First-principles data

HSE predicts that the FePtSbO6 (0001) surface (space group P-31c) (terminated by a half layer of Fe, with 3 O beneath, from the bulk band edges) has an electron affinity of 6.5 eV.

r²SCAN predicts that the Ca2HfSnN4 (31-1) surface (space group P2/m) (terminated by N (out of Ca2HfSnN4), with Ca2HfSnN3 (out of Ca2HfSnN4) and Ca2HfSnN4 beneath) has a filled surface states above valence top of 0.93 eV, an empty surface states below conduction bottom of 0.19 eV and a tensile surface stress averaged over directions of -1.2 N/m.